We ran r2SCAN on SnGe2O6 (P42/mnm) and found that its density ρ is 6.49 g/cm³ and its cohesive energy is 4.88 eV per atom.
We ran r2SCAN on Tm2O2(O2) (C2/m) and found that its density ρ is 9.16 g/cm³ and its energy relative to the most stable decomposition products is 11 meV per atom.
We ran r2SCAN on Be2SiO4 (Pnma) and found that its density ρ is 3.00 g/cm³, its energy relative to the most stable decomposition products is 71 meV per atom and its cohesive energy is 6.32 eV per atom. Experimentally, Be2SiO4 (phenacite, R-3) has a density of 2.96 g/cm³ (from X-ray cell).
When V2O3F (Cmcm) is calculated with r²SCAN+U, the density ρ is 4.43 g/cm³ and the energy relative to the most stable decomposition products is 3 meV per atom. Experimentally, V2O3F (rutile, P42/mnm) has a density of 4.57 g/cm³ (X-ray density, X-ray cell).
When MgNi4P3 (P4/mmm) is calculated with r2SCAN, the density ρ is 5.82 g/cm³, the energy relative to the most stable decomposition products is 7 meV per atom, the cohesive energy is 4.39 eV per atom and the electronic DOS g(E_F) is 0.53 per eV per atom.
We ran r2SCAN on Mg2PdSb (F-43m) and found that its density ρ is 5.86 g/cm³, its energy relative to the most stable decomposition products is 394 meV per atom, its cohesive energy is 2.74 eV per atom and its electronic DOS g(E_F) is 0.59 per eV per atom.
When MgTiIrO6 (P42nm) is calculated with r²SCAN+U, the density ρ is 6.22 g/cm³ and the energy relative to the most stable decomposition products is 59 meV per atom.
We ran r²SCAN+rVV10 on MgCd2P2 (P-3m1) and found that its density ρ is 5.08 g/cm³, its energy relative to the most stable decomposition products is 42 meV per atom and its cohesive energy is 2.62 eV per atom.
We ran r²SCAN+rVV10 on CaSnSCl2 (Imm2) and found that its density ρ is 3.02 g/cm³, its energy relative to the most stable decomposition products is 203 meV per atom and its cohesive energy is 3.97 eV per atom.
We ran LDA on C15 TaCr2 and found that its density ρ is 12.04 g/cm³, its energy relative to the most stable decomposition products is -56 meV per atom and its electronic DOS g(E_F) is 1.03 per eV per atom. Measurements on TaCr2 (phase not stated) find a density of 11.23 g/cm³ (X-ray density).
When K5Cu3O4 (Cmc21) is calculated with r²SCAN+U, the density ρ is 2.99 g/cm³ and the energy relative to the most stable decomposition products is 33 meV per atom.
We ran r2SCAN on LiCaPO4 (P31c) and found that its density ρ is 2.91 g/cm³, its energy relative to the most stable decomposition products is 4 meV per atom and its cohesive energy is 5.55 eV per atom.
We ran r2SCAN on pyrite-type NiF2 and found that its density ρ is 5.33 g/cm³, its energy relative to the most stable decomposition products is 42 meV per atom and its cohesive energy is 4.35 eV per atom. Experimentally, NiF2 (P42/mnm) has a cohesive energy of 4.26 eV per atom (heats of formation). Experimentally, NiF2 (tetragonal, P42/mnm) has a density of 4.7 g/cm³.
When Sc4SbSeI4 (P2/m) is calculated with r2SCAN, the density ρ is 4.88 g/cm³, the energy relative to the most stable decomposition products is 9 meV per atom, the cohesive energy is 4.03 eV per atom and the electronic DOS g(E_F) is 0.50 per eV per atom.
We ran r2SCAN on ordered Ga0.25Al0.75As (P-43m) and found that its density ρ is 4.10 g/cm³, its energy relative to the most stable decomposition products is 3 meV per atom and its cohesive energy is 3.71 eV per atom.
When NaScSi (P4/nmm) is calculated with r2SCAN, the density ρ is 2.03 g/cm³, the energy relative to the most stable decomposition products is 268 meV per atom and the cohesive energy is 3.57 eV per atom.
When RuInGa2 (P42/mnm) is calculated with r²SCAN+rVV10, the density ρ is 7.90 g/cm³, the energy relative to the most stable decomposition products is 61 meV per atom, the cohesive energy is 4.13 eV per atom and the electronic DOS g(E_F) is 0.06 per eV per atom.
When BeO (P42/mnm) is calculated with r2SCAN, the density ρ is 2.92 g/cm³, the energy relative to the most stable decomposition products is 15 meV per atom and the cohesive energy is 6.28 eV per atom. When BeO (P42/mnm) is measured, the density is 2.69 g/cm³ (β, tetragonal, theoretical density, high-temperature phase). When BeO (P63mc) is measured, the cohesive energy is 6.063 eV per atom (enthalpy of atomization).
We ran r²SCAN+U on BaCuO2 (Cmcm) and found that its density ρ is 5.86 g/cm³ and its energy relative to the most stable decomposition products is -25 meV per atom.
When pyrochlore Sn2Ta2O7 is calculated with r2SCAN, the density ρ is 7.87 g/cm³, the energy relative to the most stable decomposition products is 137 meV per atom and the cohesive energy is 6.21 eV per atom. Experimentally, it has a density of 8.33 g/cm³ (sukulaite, synthetic).
When Ag2CuAsSe2S2 (Pmn21) is calculated with r²SCAN+rVV10, the density ρ is 5.52 g/cm³, the energy relative to the most stable decomposition products is 70 meV per atom and the cohesive energy is 3.25 eV per atom.
When YTc6Si2 (I4/mmm) is calculated with r²SCAN+rVV10, the density ρ is 8.65 g/cm³, the cohesive energy is 6.37 eV per atom and the electronic DOS g(E_F) is 0.644 per eV per atom.
When Tb2GeH3 (Cmcm) is calculated with r2SCAN, the density ρ is 7.85 g/cm³, the energy relative to the most stable decomposition products is 12 meV per atom and the electronic DOS g(E_F) is 0.22 per eV per atom.
We ran r2SCAN on Mn2NiBe (P4/nmm) and found that its density ρ is 6.38 g/cm³, its energy relative to the most stable decomposition products is 118 meV per atom, its cohesive energy is 3.87 eV per atom and its electronic DOS g(E_F) is 0.48 per eV per atom.